Pb3Y5 (P63/mcm, no. 193); r²SCAN (remark: the magnetic order is undecided); maximum magnetic moment on an individual atom 0.06 Bohr magnetons; magnetisation μ_0M 0.02 T; magnitude of the spin polarisation P at the Fermi energy 3 %; energy by which FM order is favored over the best competing order 0.0 meV per magnetic atom
Sn2Cs4Te7 (C2/c, no. 15); r²SCAN+rVV10; a-axis lattice thermal conductivity at 300 K (r2SCAN, phonon BTE) 0.24 W/mK; κ_L along b at 300 K (r2SCAN, phonon BTE) 0.39 W/mK; phonon thermal conductivity along the c axis at 300 K from r2SCAN Boltzmann transport calculations 0.29 W/mK; phonon mean free path at 50% cumulative lattice thermal conductivity at 300 K (BTE, r2SCAN) 9.0 nm; average LTC at 300 K excluding isotope scattering, from r2SCAN Boltzmann transport calculations 0.31 W/mK; proportion of heat-carrying phonon scattering due to four-phonon interactions in an r2SCAN BTE calculation at 300 K 13.0 %
Nb2V3Si4 (P21/c); r²SCAN; compression modulus 199 GPa
CsHg3Bi (I4mm), (102) surface; r²SCAN+rVV10; surface formation energy 0.40 J m⁻²